Computed values

* NbC (Fm-3m, no. 225), Va(C)×, C chemical potential set to that of the pure element: RPBE on rescaled r2SCAN geometries (remark: not checked against measurements; the defect's cell may have distorted, which slightly raises its energy) E_f 0.03 eV